Simulation summary

RPBE//rev-vdW-DF2 run on RhCl(PF3)2 adsorbed on RhAl(110) exposing both Al and Rh atoms (remark: the same calculation in rev-vdW-DF2 missed its lab check on binding energies; some starts fell apart, so it may be short-lived) finished: harmonic ΔG_ads at 200 °C, 10 Pa = -0.18 eV, harmonic ΔG_ads at 300 °C, 10 Pa = 0.10 eV, harmonic ΔG_ads at 400 °C, 10 Pa = 0.37 eV
CCSD(T) with measured sublimation enthalpies and rev-vdW-DF2's formation energy of the solid run on reaction Nb(CH3)3Cl2(g) + 19/2 SiHCl3(g) → NbSi2(s) + 3 SiCl3CH3(g) + 9/2 SiCl4(g) + 3 H2(g) + 7/2 HCl(g) finished: ΔrH(298 K) = -2.56 eV
rev-vdW-DF2 on r2SCAN+rVV10 geometries run on one He atom on free-standing monolayer h-BN with a triangular nine-atom hole (six B and three N) whose 9 rim atoms each carry one H (remark: r2SCAN+rVV10 missed its lab check on the few such cases measured) finished: energy of physisorption (negative if energetically favourable) = -0.021 eV
r2SCAN+rVV10 run on substrate-free ZrO2 film 8 cation layers thick, cut parallel to the (112) plane of the tetragonal P42/nmc crystal, indices w.r.t. 3.6×3.6×5.2 Å cell, O swapped for 2 F on both sides, 3× per side per 37 Å² (remark: not checked against measurements; it may have no barrier to the lower form; only metastable; the k-mesh can miss a band edge) finished: electron affinity from the bulk CBM, averaged over both surfaces = 5.25 eV
transition-state theory on r2SCAN+rVV10 run on amorphous Al2O3 with 7.2 OH per nm², reaction O-H* + Ru(EtCp)2 → O-Ru(EtCp)* + EtCpH (Ru(EtCp)2 = bis(ethylcyclopentadienyl)ruthenium) at a full inhibitor layer of acetylacetone (enol) (bound by Hacac + OH* → C5H7O2* + H2O; 3.6 per nm²), less one molecule per cell,, 1.11 nm² cell, gas at 10 Pa (remark: not checked against measurements; one patch of a glass that a learned potential made; the separated products may be too high; the slab has a lower form; with estimated vibrations) finished: Arrhenius activation energy of the gaseous product's desorption step, 250 °C = 0.84 eV, log10(A_des / s⁻¹) for the gaseous product at 250 °C = 20.2, log10 of the desorption rate constant of the gaseous product in s⁻¹ at 250 °C = 12.1
PBEsol ΔSCF on r2SCAN+rVV10 geometries run on fully oxygen-covered TiN(111), with the O adatoms extending the N sublattice and a third of them carrying H, C atom (in C5H14AlO; bonded to 3 H and Al; one of 2 alike) of reacted AlMe2(OiPr) (turned into C5H14AlO (with H from the slab, on O)), coverage 1.08 × 10¹⁴ cm⁻² (remark: its lab check passed, but had no case like this; an idealized termination; other products may be lower; the hole is probably overscreened in this small cell) finished: binding energy of the C 1s photoemission line (zero at the Fermi level, calibrated using one measured line) = 284.49 eV
transition-state theory on r2SCAN+rVV10 run on non-crystalline SiO2 with 4.1 surface OH groups per square nanometer, reaction O-H* + Ru(PhEt)(Et-chd) → O-Ru(PhEt)(Et-chd·H)* (Ru(PhEt)(Et-chd) = (1-ethyl-1,4-cyclohexadiene)(ethylbenzene)ruthenium) at a full inhibitor layer of (dimethylamino)trimethylsilane (bound by SiMe3(NMe2) + H* → SiC3H9* + C2H7N; 2.8 per nm²), less one molecule per cell,, 1.45 nm² surface unit cell, gas-phase pressure of 10 Pa (remark: not checked against measurements; an unconfirmed saddle; one patch of a glass that a learned potential made; the slab has a lower form; with estimated vibrations) finished: Arrhenius activation energy Ea with the adsorbed state as initial state, T = 250 °C = 1.05 eV, log10 of the pre-exponential factor for the reaction from the adsorbed state in s⁻¹ at 250 °C = 13.0, log10 k_fwd (k_fwd in s⁻¹, adsorbed reactant) at 250 °C = 2.9, log10 of the rate constant of the reverse reaction in s⁻¹ at 250 °C = 10.8, log10 of the forward turnover frequency in s⁻¹ at 250 °C, neglecting the reverse reaction = -4.9
PBEsol on r2SCAN geometries run on amorphous Pd78Cu6Si16 with one added Pt atom, optimized from starting points in the largest free-volume pockets, avg. over sites (remark: the same calculation in r2SCAN missed its lab check; a learned potential made the glass; other atoms move most in some hops; single hops understate the barrier to diffusion) finished: minimum single-hop barrier = 0.78 eV
HSE06 on r2SCAN geometries run on amorphous In-Ga-Zn-O (In:Ga:Zn = 5:1:3), O atom (bonded to 2 In and 2 Zn; 3.42 Å from the defect) at an O vacancy (charge 0; the missing O was bonded to 4 In; nearest metals In at 1.7 Å, In at 1.9 Å, In at 2.1 Å, In at 2.6 Å and Zn at 3.2 Å) (remark: such values missed their lab check; a learned potential made the glass; it may ionize in a larger cell) finished: ¹⁷O quadrupole coupling constant (C_Q) = -2.66 MHz
DFT (PBEsol) run on polar Pca2₁ phase of HfO2 with 12.5 cat.% Dy and compensating vacancies on 3.12% of O sites, fully relaxed Hf28Dy4O62 supercell, one special quasi-random structure (remark: not checked against measurements) finished: mean high-frequency relative permittivity = 4.99
ωB97M-V//r2SCAN+rVV10 run on non-crystalline Ta2O5 with 4.7 surface OH groups per square nanometer, reaction [C2H5O]* + Ru(tmm)(CO)3 → [C2H5O]Ru(tmm)(CO)2* + CO (Ru(tmm)(CO)3 = tricarbonyl(trimethylenemethane)ruthenium) at a full inhibitor layer of ethanol (bound by EtOH + OH* → C2H5O* + H2O; 4.7 per nm²), less one molecule per cell,, 1.27 nm² supercell (remark: not checked against measurements; an unconfirmed saddle; one patch of a glass that a learned potential made; the slab has a lower form) finished: saddle-point energy relative to the isolated reactants = 1.00 eV, ETS − EIS, with the adsorbed state as initial state (IS) = 1.71 eV
r2SCAN+rVV10 run on organosilicate glass (SiCOH) with CH3/Si = 2/3 (Si27C18O45H54 model), reaction Si-O + H2O → Si-OH + H-O of one molecule with one Si-O bond, one site picked for a low TS, d(Si–O) = 1.63 Å, CN(attacked Si) = 4 O, CN(leaving O) = 2 Si, θ(Si–O–Si) = 126°, pre-reactive complex (remark: the glass is a bond-switching model) finished: Bader charge on the attacked Si atom = 3.26 e, Bader charge on the leaving O atom = -1.64 e, AIM charge on the oxygen atom from the reactant molecule = -1.26 e, Bader charge of the transferred hydrogen = 0.62 e
PBE0-D3(BJ)/SMD//B3LYP-D4 run on SiGe cluster model GeH(SiH3)F-H undergoing Ge-H oxidation by aqueous HO2⁻, 1 M etchant, +3 explicit H2O, multi-step oxidation (remark: this method missed its lab check; ωB97M-V's barriers for Ge and SiGe are far above those from measured etch rates) finished: Gibbs energy of activation at 25 °C taken as the largest increase from the reactants or any preceding minimum = 101.3 kJ mol⁻¹, log10 of the reaction rate per bond in 1/s from the Eyring equation at 25 °C with 1 M etchant = -5.0
r2SCAN meta-GGA run on gallium arsenide (GaAs) in F-43m, no. 216, relaxed [111] tensile loading at a fixed hydrostatic pressure of 8 GPa, with the pressurized crystal as the stress and strain reference finished: minimum eigenvalue of the acoustic tensor at 17.5% tensile strain = 14.6 GPa
B2GP-PLYP-D3(BJ)//ωB97X-D3(BJ) run on dissociative electron attachment to gas-phase AuCl(C2H4) giving Au(C2H4)⁻ (a weakly bound complex of fragments) + Cl (remark: not checked against measurements) finished: reaction threshold energy from thermochemistry at 0 K = 2.67 eV
DFT-LDA run on monoclinic (P21/c) Hf0.5Zr0.5O2 with Ga on 6.25% of the cation sites and compensating vacancies on 1.56% of the O sites, clamped to the polar phase's (001) plane at +1% biaxial strain, in its own lowest orientation, one quasi-random Hf15Zr15Ga2O63 cell (remark: not checked against measurements) finished: computed band gap (counting any defect levels) = 3.64 eV
ωB97M-V//ωB97X-D3(BJ) run on gas-phase dissociation MoCl4(PMe3)2⁻ → MoCl4(PMe3)⁻ + PMe3 (remark: not checked against measurements) finished: fragmentation energy at 0 K = 1.41 eV
DFT (PBEsol) run on Cu3Sn in P63/mmc (remark: not checked against measurements) finished: a-axis ρ₀λ figure of merit in the constant-mean-free-path approximation = 9.78 ×10⁻¹⁶ Ω m², ρλ along the c axis at constant λ = 9.71 ×10⁻¹⁶ Ω m², product of bulk resistivity and electron mean free path, averaged over current directions, with constant mean free path = 9.76 ×10⁻¹⁶ Ω m²
harmonic transition-state theory on r2SCAN+rVV10//rev-vdW-DF2 run on elementary step RhCl(PF3)2* → Rh(PF3)2* + Cl* on Si-covered Rh(111) with 10.2 preadsorbed Si atoms per nm², surface cell area 1.57 nm² (remark: the same calculation in rev-vdW-DF2 missed its lab check on clean surfaces' barriers; an adsorbed state may be short-lived; it may split as it lands; no saddle, as the path falls straight to the products; the slab's lower magnetic state isn't used; may be too fast, as any rise to the separated fragments isn't counted) finished: log10(kf/s⁻¹) at 200 °C = 10.6, log10(kf/s⁻¹) at 300 °C = 10.9, log10(kf/s⁻¹) at 400 °C = 11.1
B2GP-PLYP-D3(BJ)//ωB97X-D3(BJ) run on gas-phase dissociative ionization e⁻ + C5F10O → i-C3F7 + CF3CO⁺ + 2 e⁻, parent molecule: perfluoro(3-methyl-2-butanone) (remark: this method's mean absolute error is over its lab check's limit) finished: reaction threshold energy from thermochemistry at 0 K = 11.78 eV
transition-state theory on rev-vdW-DF2//r2SCAN+rVV10 run on Mo native oxide, modeled as a-MoO3 with 4.1 OH/nm², reaction O-H* + Hf(NMe2)4 → O-Hf(NMe2)3* + HNMe2 (Hf(NMe2)4 = tetrakis(dimethylamido)hafnium) at a full inhibitor layer of (dimethylamino)trimethylsilane (bound by SiMe3(NMe2) + H* → SiC3H9* + C2H7N; 2.7 per nm²), 1.46 nm² surface unit cell, gas-phase pressure of 10 Pa (remark: not checked against measurements; a surface atom is drawn up, over an unknown barrier; from a constrained structure, not a true saddle; its electronic state is in doubt; may be too low, as electrons probably enter the slab's coarsely sampled conduction band; one patch of a glass that a learned potential made; the top may be a constrained point on the way into the layer; with estimated vibrations) finished: log10(r_net / s⁻¹) per site at 150 °C, competing reactions neglected = -6.8, log10(r_net / s⁻¹) per site at 250 °C, competing reactions neglected = -6.2, log10(r_net / s⁻¹) per site at 350 °C, competing reactions neglected = -5.8
LAK on r2SCAN geometries run on amorphous In-Ga-Zn oxide (In:Ga:Zn = 2:1:1), O atom (bonded to 1 In, 1 Ga and 2 Zn; 3.38 Å from the defect) at an O vacancy (charge 0; the missing O was bonded to 2 In and 1 Ga; nearest metals Ga at 1.6 Å, In at 1.9 Å, In at 2.6 Å, Zn at 2.7 Å and Zn at 2.9 Å) (remark: such values missed their lab check; a learned potential made the glass) finished: ¹⁷O quadrupole coupling constant (C_Q) = -3.67 MHz
r2SCAN meta-GGA run on copper dialuminide (CuAl2) in I4/mcm, no. 140, substitutional titanium impurity at the copper site finished: point-defect relaxation volume from a 192-site supercell calculation = 12.1 Å³, minimum interatomic distance between the defect atom and Cu = 2.43 Å, Bader charge of the Ti defect atom = 0.63 e
RPBE//rev-vdW-DF2 run on hydrogen abstraction from NH3* by iPr-amd* yielding NH2* and HiPr-amd* on the (0001) surface of cobalt, HiPr-amd: N,N'-diisopropylacetamidine, iPr-amd: N,N'-diisopropylacetamidinate finished: E_act vs. separately adsorbed reactants = 1.38 eV
r2SCAN on HSE06 geometries run on rutile titanium dioxide in P42/mnm, no. 136, hydrogen at an interstitial site, charge 0, spin 1/2, about C1 symmetry, nucleus: Ti with 6 O at 1.88 to 2.02 Å, 2.83 Å from the atom with the most spin (remark: not checked against measurements) finished: e²qQ/h of ⁴⁷Ti = 23.9 MHz
HISS run on oxygen interstitial (O_i) in a-In-Ga-Zn-O with In:Ga:Zn = 1:2:1, where, in charge state 0, a peroxide bond joins an O lying 2.03 Å from Zn and 2.17 Å from In to an O lying 2.18, 2.25 and 2.52 Å from three In atoms (remark: a learned potential made the glass; not checked against measurements, and a related check on crystals missed; a single hole may be bound too weakly; one site in one model) finished: effective correlation energy U = -0.22 eV
r2SCAN ΔSCF run on amorphous ternary oxide containing indium and gallium in a mole ratio of 1 to 2, In atom (with a share of the trapped electrons; neighbours O at 2.08, 2.15, 2.16, 2.23 and 2.30 Å; nearest metal In at 2.72 Å; 5.31 Å from the defect) at interstitial H (charge -1; as a hydroxyl; nearest metals Ga at 2.4 Å, In at 2.5 Å, In at 2.8 Å, Ga at 2.9 Å and Ga at 3.0 Å) (remark: not checked against measurements; a learned potential made the glass; it may ionize in a larger cell; metals trap two of the electrons, and in HSE06 such forms are almost never as stable as charge +1; without the cell's charged background, about 0.2 eV higher per unit of positive charge) finished: ΔBE(In 3d) relative to the In mean in the defect-free film = -0.91 eV
ωB97M-V//ωB97X-D3(BJ) run on the gas-phase dissociation CF3CN⁺ → CF3C⁺ (rearranged) + N, parent molecule: trifluoroacetonitrile (remark: not checked against measurements) finished: fragmentation energy at 0 K = 4.05 eV
ωB97M-V/SMD//B3LYP-D4 run on SiH2(OH)-SiH2F (solvent: water), pre-attack state, target bond denoted by the dash finished: Wiberg bond index (WBI) for the Si-Si bond to the departing group = 0.95, net atomic charge of the silicon centre from intrinsic atomic orbitals = 0.85 e, partial charge on the leaving silicon from intrinsic atomic orbital analysis = 0.91 e, highest occupied orbital eigenvalue εH = -10.181 eV, lowest unoccupied molecular orbital (LUMO) energy (state may be diffuse) = 0.688 eV
RPBE//rev-vdW-DF2 run on CH3C(C)CHC* + O* → CH2C(C)CHC* + OH* step on the (0001) surface of Ru finished: E_act vs. separately adsorbed reactants = 1.58 eV
ωB97M-V//PBE0-D3(BJ) run on the gas-phase reaction Mg(OEt)2 + NH3 → Mg(NH2)(OEt) + EtOH (remark: not checked against measurements) finished: enthalpy change of the reaction at 298 K = 56.9 kJ mol⁻¹, ΔrG (298 K, 1 bar) = 48 kJ mol⁻¹, ΔrG (500 K, 1 bar) = 40 kJ mol⁻¹, ΔrG (700 K, 1 bar) = 31 kJ mol⁻¹
scalar-relativistic Hartree-Fock run on isolated neutral As–Sr atom pair, energies in the center-of-mass system, collision at zero impact parameter, lowest state found (remark: not checked against measurements) finished: distance of closest approach at 3000 eV = 0.4341 Å